VSI (space group #11) | r²SCAN+rVV10 | energy of formation -0.98 eV per atom
SrCaHf2O6 (space group I-42m) | r²SCAN | energy of formation -3.62 eV per atom